First-principles data

1. orthorhombic MgSiO3 in Pbca, native Mg interstitial, growth conditions most conducive to defect formation: r2SCAN with HSE06 band edges (remark: further charges may be stable) ΔHf (EF = E_VBM + Eg/2) 1.31 eV
2. cubic In7AlAs8 in F-43m, C substitutional on As, atomic position 16e: 0.88, 0.88, 0.88: hybrid DFT (HSE06) (0/−1) defect level above the top of the valence band 0.04 eV, (0/−1) defect level below the bottom of the conduction band 0.66 eV
3. trigonal Cu2GaCrO4(10-10) surface in P-3m1, top layer CuO2, then GaCr, from the bulk band edges: hybrid DFT (HSE06) electron affinity 3.08 eV
4. tetragonal LaRh2ZnSi(100) surface in P4/nmm, top layer LaRh2ZnSi, then LaRh2ZnSi: DFT (r2SCAN) work function 3.73 eV